Simulation summary

Calculations on RbTlTe2 in P63/mmc with WC (remark: without LO-TO splitting) yield a highest optical phonon frequency at Γ of 123 cm^-1.